Computed values

With r2SCAN+rVV10, we obtain for one Ar atom in amorphous SiO2 of ordinary density, built by bond switching (at one cell's bottleneck, in a ring of 7 Si and 7 O atoms, centred 2.22 Å from the nearest atom of the undisturbed glass, closest contact Ar to O 2.62 Å) (remark: this method missed its lab check on average over such films; the glass is a bond-switching model) a barrier to permeation (highest point of the easiest path through the glass, relative to the free gas) of 1.31 eV, a barrier to diffusion (highest point of the easiest path through the glass, relative to the lowest site) of 1.58 eV and a zero-point correction to the barrier to permeation of 0.03 eV.